BaAgBi [P63/mmc] / B3PW91 / computed band gap: 0.00 eV
TiWAl2 [#123] / DFT (r2SCAN) / computed band gap: 0.00 eV
ZrTiW2N4 [I-4m2] / DFT (r2SCAN) / computed band gap: 0.00 eV
zinc-blende GaAs, biaxial ε_∥ = -1.5%, (111) plane / DFT (PBE) / computed band gap: 0.27 eV; vs observed: unstrained GaAs (F-43m): band gap 1.43 eV (bulk)